Computed values

| Compound | Symmetry | Functional | Density of electronic states at εF [per eV per atom] |
|---|---|---|---|
| hexagonal Dy12Re5C15 | P-62m, #189 | DFT (r2SCAN) | 0.29 |